RbNd2CuS4 [Cmcm] by DFT-r2SCAN => √⟨u_a²⟩ of Cu at 298 K 0.134 angstrom, rms vibrational amplitude of Cu in the b direction at 298 K 0.120 angstrom, rms displacement of Cu along c at 298 K 0.105 angstrom, √⟨u_a²⟩ of S at 298 K 0.090 angstrom, rms vibrational amplitude of S in the b direction at 298 K 0.097 angstrom, rms displacement of S along c at 298 K 0.103 angstrom